DFT results

compound; space group; functional; theoretical minimum direct energy gap [eV]
γ-trigermanium tetranitride; No. 227; HSE06 hybrid DFT; 3.250